Formula, Symmetry, System, Method, Remark, Result
bare (110)-oriented Mo, -, "band of the C-H stretch of CH3 bonded to two Mo and Pt (the highest in wavenumber of 3 such; one mode per cell) at the reacting site after the step Pt(MeCp)Me3 → Pt(MeCp)Me2* + Me*, simulation cell of 1.1 nm²", rev-vdW-DF2, "such values missed their lab check in r2SCAN+rVV10; other bonds also changed, which the equation doesn't show; the product may have lower forms", wave number (harmonic) 2959 1/cm
hexagonal GaN, -, "Ga vacancy defect paired with a substitutional S impurity at the N site, charge -2, Cs symmetry, local vibrational mode: the 2nd highest of 4, in a phonon gap", PBEsol at r2SCAN's lattice, "its lab check passed, but had no case like this", wave number within the harmonic approximation 383 1/cm
α-cristobalite SiO2(101) with a single-silanol density of 4.9 nm⁻², -, "band of the Si-O stretch of OH bonded to Hf and Si (one mode per cell) at the reacting site before the step O-HfI3* + H2O → O-HfI2(OH)* + HI (earlier: HfI4 binds at O-H and loses I as HI), simulation cell of 1.6 nm²", PBEsol, "such values missed their lab check in r2SCAN+rVV10; less sure, as it couples to atoms that were held", wave number (harmonic) 796 1/cm
bare (0001)-oriented Ru, -, "band of the antisymmetric deformation of CH3 bonded to O (2 modes per cell) at the reacting site before the step OMe* → H2C=O* + H* (earlier: OMe is adsorbed alone), simulation cell of 1.0 nm²", PBEsol, such values missed their lab check in r2SCAN+rVV10, ω_harm (intensity-weighted mean) 1400 1/cm
amorphous InGaZnO4 with 6.9 OH per nm², -, "band of the O-H stretch of OH bonded to Ga and In (one mode per cell) at the reacting site before the step O-H* + O-AlMe2* → (O)2AlMe* + CH4 (earlier: AlMe3 monomer binds at O-H and loses Me as CH4), 1.2 nm² cell", r2SCAN+rVV10, "such values missed their lab check in r2SCAN+rVV10; one small patch, and a learned potential made the glass; noisy force constants", wave number (harmonic) 3808 1/cm; band position with Morse anharmonic correction 3621 1/cm; harmonic frequency with H replaced by D 2772 1/cm
Si2N2O, "Cmc21, No. 36", "substitutional B impurity at the Si site, charge +1, C1 symmetry, local vibrational mode: the 3rd highest of 3, in a phonon gap", PBEsol at r2SCAN's lattice, "its lab check passed, but had no case like this", wave number within the harmonic approximation 828 1/cm
hydroxylated m-HfO2(001) with 7.6 bridging OH/nm², -, "band of the bend of OH bonded to two Hf (the highest in wavenumber of 5 such; one mode per cell) at the reacting site after the step O-H* + (O)2HfCl2* → (O)3HfCl* + HCl (earlier: HfCl4 binds at O-H and loses Cl as HCl, then the grafted group loses Cl as HCl to another O-H; one surface proton had also moved), simulation cell of 1.1 nm²", r2SCAN+rVV10, such values missed their lab check in r2SCAN+rVV10; the product may have lower forms, wave number (harmonic) 1157 1/cm; harmonic frequency with H replaced by D 832 1/cm
"Si(100)-(2×1) with coadsorbed OH and H (one pair per dimer, all OH along one edge of the dimer row)", -, "band of the Si-H stretch of SiH bonded to three Si (one mode per cell) at the reacting site before the step O-H* + O-HfCl3* → (O)2HfCl2* + HCl (earlier: HfCl4 binds at O-H and loses Cl as HCl), simulation cell of 1.2 nm²", PBEsol, -, wave number (harmonic) 2120 1/cm
rocksalt MgO, -, "interstitial H paired with a substitutional Al impurity at the Mg site, charge 0, Cs symmetry, local vibrational mode: the 4th highest of 4, mainly a stretch of O-Al", r2SCAN, "its lab check passed, but had no case like this; may lie within the host's longitudinal optical band", wave number within the harmonic approximation 737 1/cm; harmonic LVM frequency with one ¹⁶O located 1.79 Å from the defect Al replaced by ¹⁸O 727 1/cm
α-SnO, "P4/nmm, No. 129", "interstitial H paired with a substitutional Na impurity at the Sn site, charge 0, C1 symmetry, local vibrational mode: the 2nd highest of 3, a bend or wag of H across its bond to O", r2SCAN, -, wave number within the harmonic approximation 922 1/cm; harmonic LVM frequency ω after D-for-H substitution at the defect 668 1/cm; harmonic LVM frequency with one ¹⁶O located 0.98 Å from the defect H replaced by ¹⁸O 920 1/cm
"sphalerite-type ZnS(110) with a 2:1 mix of molecular and dissociated (SH + H) H2S, totaling one molecule per surface Zn", -, "band of the Mo-O stretch of O bonded to Mo (the lower in wavenumber of 2 such; one mode per cell) at the reacting site after the step S-H* + MoO2Cl2 → S-MoO2Cl* + HCl, simulation cell of 1.2 nm²", rev-vdW-DF2, the product may have lower forms, wave number (harmonic) 910 1/cm
α-quartz GeO2, "P3121, No. 152", "interstitial H paired with interstitial H, charge 0, C2 symmetry, local vibrational mode: the 3rd highest of 5, a rattling of H2 mixed with its rotation, which is far from harmonic, in a phonon gap", RPBE at r2SCAN's lattice, "its lab check passed, but had no case like this", wave number within the harmonic approximation 707 1/cm
"β-Si3N4(0001) (NH2: 6.0 nm⁻², NH: 6.0 nm⁻²)", -, "band of the antisymmetric N-H stretch of weakly hydrogen-bonded NH2 bonded to Hf and Si (one mode per cell) at the reacting site before the step N-Hf(NH2)(NEtMe)2* + NH3 → N-Hf(NH2)2(NEtMe)* + HNEtMe (earlier: Hf(NEtMe)4 binds at N-H and loses NEtMe as HNEtMe, then NH3 replaces the grafted group's NEtMe with NH2, releasing HNEtMe), simulation cell of 1.5 nm²", r2SCAN+rVV10, such values missed their lab check in r2SCAN+rVV10, wave number (harmonic) 3533 1/cm; harmonic frequency with H replaced by D 2599 1/cm
pristine (0001) facet of alpha-Al2O3, -, "band of the C-H stretch of CH3 bonded to N (the higher in wavenumber of 2 such; 2 modes per cell) at the reacting site after the step SiMe2(NMe2)2 → SiMe2(NMe2)* + NMe2*, simulation cell of 1.4 nm²", rev-vdW-DF2, "such values missed their lab check in r2SCAN+rVV10; other bonds also changed, which the equation doesn't show; the product may have lower forms", ω_harm (intensity-weighted mean) 2972 1/cm
tungstenite (WS2), "P63/mmc, No. 194", "substitutional C impurity at the S site paired with a substitutional C impurity at the S site, 2H polytype, at the measured lattice, charge -1, D3h symmetry, local vibrational mode: the 3rd highest of 5, shared by the defect's C and C", r2SCAN, -, wave number within the harmonic approximation 686 1/cm; harmonic frequency with both ¹²C atoms of the defect replaced by ¹³C 660 1/cm
4H-SiC, -, "substitutional P impurity at the Si site paired with a substitutional B impurity at the Si site, 4H polytype, charge 0, Cs symmetry, local vibrational mode: the highest of 3 found about its light atoms, mostly of atoms other than the defect's P and B, in a phonon gap", HSE06 at r2SCAN's lattice, "its lab check passed, but had no case like this; the defect has a further local mode, which wasn't calculated", wave number within the harmonic approximation 726 1/cm
bixbyite In2O3, Ia-3, "W on In's site next to interstitial O, charge +3, C1 symmetry, local vibrational mode: the only one found about its light atoms, mainly a stretch of O-O", HSE06 at r2SCAN's lattice, "its lab check passed, but had no case like this", wave number within the harmonic approximation 1013 1/cm
wurtzite ZnO, P63mc, "Ag on Zn's site next to Si on Zn's site, charge +1, C1 symmetry, local vibrational mode: the 2nd highest of 5", PBEsol at r2SCAN's lattice, "its lab check passed, but had no case like this", wave number within the harmonic approximation 798 1/cm
"bare Ge(100), with buckled dimers (p(2×2))", -, "band of the scissor of CH2 bonded to C and N (mixed with the antisymmetric deformation of CH3 bonded to N; antisymmetric deformation of CH3 bonded to C; 4 modes per cell) at the reacting site after the step Hf(NEtMe)4 → Hf(NEtMe)3* + NEtMe*, 1.3 nm² cell", PBEsol, another conformer than in r2SCAN+rVV10; the product may have lower forms, ω_harm (intensity-weighted mean) 1408 1/cm
clean AlN(10-10) slab, -, "gain peak (mostly the antisymmetric C-H stretch of CH3 bonded to N; the 3rd highest in wavenumber of 4 such) in the infrared difference spectrum (after less before, reacting groups only, field normal to the surface, 20 cm-1 line width) of the step Hf(NMe2)4 → Hf(NMe2)3* + NMe2*, simulation cell of 0.9 nm²", r2SCAN+rVV10, the product may have lower forms, wave number (harmonic) 2979 1/cm
bixbyite Sc2O3, -, "interstitial H paired with a substitutional F impurity at the O site, charge 0, C1 symmetry, local vibrational mode: the 3rd highest of 3", r2SCAN, -, "wave number within the harmonic approximation 933 1/cm; ω_harm (80-site cell, 1 k-point) 917 1/cm"
"hydroxylated hexagonal La2O3(0001), with 10.0 OH per nm²", -, "band of the bend of OH bonded to Hf and two La (the 3rd highest in wavenumber of 3 such; one mode per cell) at the reacting site after the step O-H* + HfCl4 → O-HfCl3* + HCl, 1.2 nm² cell", rev-vdW-DF2, such values missed their lab check in r2SCAN+rVV10; one of several forms of this termination; the product may have lower forms, wave number (harmonic) 762 1/cm
zinc-blende SiGe, F-43m, "B on Ge's site next to a vacancy of Si, an ordered alloy, charge +1, C3v symmetry, local vibrational mode: the 2nd highest of 4, mostly of atoms other than the defect's B, degenerate, in a phonon gap", RPBE at r2SCAN's lattice, "its lab check passed, but had no case like this", "ω_harm (64-site cell, 1 k-point) 327 1/cm"
zincblende GaAs, -, "As vacancy defect paired with a substitutional Be impurity at the Ga site, charge 0, Cs symmetry, local vibrational mode: the 3rd highest of 3", PBEsol at r2SCAN's lattice, -, "ω_harm (64-site cell, 1 k-point) 286 1/cm"
ordered Hf0.5Zr0.5O2, "Pc, No. 7", "substitutional Ti impurity at the Hf site paired with a substitutional N impurity at the O site, polar orthorhombic phase, Hf and Zr in alternate (001) planes, charge +3, at a 3-fold site of O, C1 symmetry, local vibrational mode: the only one", HSE06 at r2SCAN's lattice, "its lab check passed, but had no case like this", wave number within the harmonic approximation 1002 1/cm
clean TiN(100) slab, -, "band of the rock of CH3 bonded to Si (mixed with the antisymmetric Si-C stretch of CH3 bonded to Si; the 2nd highest in wavenumber of 3 such; one mode per cell) at the reacting site after the step SiMe3Cl → SiMe3* + Cl*, simulation cell of 1.2 nm²", PBEsol, such values missed their lab check in r2SCAN+rVV10; the product may have lower forms, wave number (harmonic) 721 1/cm
bare (111)-oriented Ir, -, "band of the symmetric C-H stretch of CH3 bonded to Ir (one mode per cell) at the reacting site before the step Me* → CH2* + H* (earlier: Me is adsorbed alone), simulation cell of 1.0 nm²", PBEsol, such values missed their lab check in r2SCAN+rVV10, wave number (harmonic) 2936 1/cm